{"formula": "tetragonal ThPd2Si2", "sg": "I4/mmm", "case": "(100)-oriented surface, 4.2 Å thick layer", "xc": "r2SCAN", "work function [eV]": 4.23}
{"formula": "orthorhombic SrAg2", "sg": "Imma", "case": "(110)-oriented surface, 8.0 Å thick layer", "xc": "PBE", "work function [eV]": 2.63}
{"formula": "rhombohedral YCl", "sg": "R-3m", "case": "nanosheet, number of layers: 1", "xc": "r2SCAN+rVV10", "work function [eV]": 4.67}
{"formula": "MgFeF4", "case": "(100) film, about 10 Å thick ({110} on the underlying tetragonal axes), with Br for the outermost F", "xc": "r2SCAN", "remark": "doubtful", "work function [eV]": 5.18}
{"formula": "monoclinic MoSn2S6", "sg": "C2/m", "case": "nanosheet, number of layers: 1", "xc": "rev-vdW-DF2", "remark": "doubtful: the cells may differ in a second way, such as a distortion that only some of them made, so their differences needn't come from the stated change", "work function [eV]": 6.03}
{"formula": "monoclinic In6Al", "sg": "C2/m", "case": "(100)-oriented surface, 17.5 Å thick layer", "xc": "r2SCAN", "work function [eV]": 3.98}
{"formula": "orthorhombic Cu2MnSn", "sg": "Cmcm", "case": "(001)-oriented surface, 6.5 Å thick layer", "xc": "r2SCAN", "work function [eV]": 4.41}
{"formula": "Ag", "case": "(001)-oriented surface, 6.2 Å thick layer", "xc": "r2SCAN", "work function [eV]": 4.29, "lab value": "work function = 4.64 eV (fcc, single crystal, (001) face)"}
{"formula": "rhombohedral TiWC2", "sg": "R-3m", "case": "(11-20)-oriented surface, 9.1 Å thick layer", "xc": "r2SCAN+rVV10", "work function [eV]": 4.25}
{"formula": "TiSi", "case": "(010) slab, slab thickness of about 13 Å", "xc": "PBE", "work function [eV]": 3.57}
{"formula": "Hf3NbS8", "case": "nanosheet", "xc": "PBE", "work function [eV]": 6.01}
{"formula": "tetragonal LaIrGe3", "sg": "I4mm", "case": "(100)-oriented surface, 6.7 Å thick layer", "xc": "r2SCAN", "work function [eV]": 4.08}
{"formula": "CdSiAs2", "sg": "R3m", "case": "(11-20) surface, 6.1 Å film", "xc": "PBEsol", "work function [eV]": 5.10}
{"formula": "orthorhombic TiW7", "sg": "Cmmm", "case": "(010)-oriented surface, 6.7 Å thick layer", "xc": "r2SCAN", "work function [eV]": 4.87}
{"formula": "B11 ZrAg", "case": "(001)-oriented surface, 19.6 Å thick layer", "xc": "r2SCAN", "work function [eV]": 3.98}
{"formula": "SnGe2", "sg": "C2/m", "case": "(100) surface, 18.9 Å film, hydrogen-capped", "xc": "PBEsol", "remark": "doubtful", "work function [eV]": 4.24}
{"formula": "Bi2InSbTe6", "case": "neutral V_Te (site 4 of 6) in a sheet, calculated in a cell of 20 atoms", "xc": "WC", "work function [eV]": 4.35}
{"formula": "orthorhombic CrTaO4", "sg": "Cmmm", "case": "(100)-oriented surface, 12.9 Å thick layer", "xc": "vdW-DF-C09", "work function [eV]": 4.96}
{"formula": "TiCoSi", "sg": "Pnma", "case": "(100) surface, 9.2 Å film", "xc": "PBE", "work function [eV]": 4.80}
{"formula": "tetragonal PdZnAl4", "sg": "I422", "case": "(100)-oriented surface, 12.4 Å thick layer", "xc": "r2SCAN", "work function [eV]": 4.38}
{"formula": "hexagonal TaSiC2", "sg": "P6_3mc", "case": "(11-20)-oriented surface, 4.8 Å thick layer", "xc": "RPBE", "work function [eV]": 4.05}
{"formula": "hexagonal ordered Zr0.5Ti0.5N", "sg": "P-6m2", "case": "(11-20)-oriented surface, 9.1 Å thick layer", "xc": "PBEsol", "work function [eV]": 3.64}
{"formula": "orthorhombic CoCuAl2", "sg": "Pmn2_1", "case": "(100)-oriented surface, 8.3 Å thick layer", "xc": "PBE", "work function [eV]": 4.57}
{"formula": "MoGeSi", "sg": "I4mm", "case": "(110) surface, 4.6 Å film", "xc": "PBE", "work function [eV]": 4.21}
{"formula": "Ti2CTe2", "sg": "I4/mmm", "case": "sheet, 2 layers", "xc": "r2SCAN+rVV10", "work function [eV]": 4.65}
{"formula": "tetragonal Ca2Au2Pb", "sg": "P4/mbm", "case": "(100)-oriented surface, 11.7 Å thick layer", "xc": "LDA", "work function [eV]": 3.17}
{"formula": "Fe2CoNi", "sg": "Pmmm", "case": "(110) surface, 6.2 Å film", "xc": "PBEsol", "work function [eV]": 4.78}
{"formula": "orthorhombic TiAsTe", "sg": "Immm", "case": "(100)-oriented surface, 7.1 Å thick layer", "xc": "LDA", "work function [eV]": 4.79}
{"formula": "orthorhombic Y2Ni2Ge", "sg": "Immm", "case": "(100)-oriented surface, 4.1 Å thick layer", "xc": "r2SCAN", "work function [eV]": 3.24}
{"formula": "TiNb2N3", "sg": "Cmcm", "case": "(010) surface, 15.3 Å film", "xc": "vdW-DF-C09", "work function [eV]": 3.27}
{"formula": "tetragonal SnSi2", "sg": "I4/mmm", "case": "(110)-oriented surface, 11.8 Å thick layer", "xc": "PW91+SOC", "work function [eV]": 4.19}
{"formula": "trigonal HfTe2", "sg": "P-3m1", "case": "nanosheet, 3-layer", "xc": "rev-vdW-DF2", "work function [eV]": 4.95}